DFT results

crystal & space group & theory & lattice constant a [Å] & lattice constant b [Å] & lattice constant c [Å] \\
\hline
PdSc$_{2}$Zn$_{5}$ & #11 & r2SCAN & 3.543 & 9.034 & 8.533 \\